With GGA-PBE, we obtain for GeScInTe4 [Cmme] (remark: doubtful) a ΔE relative to the I4̄m2 configuration of -6.077 meV per atom.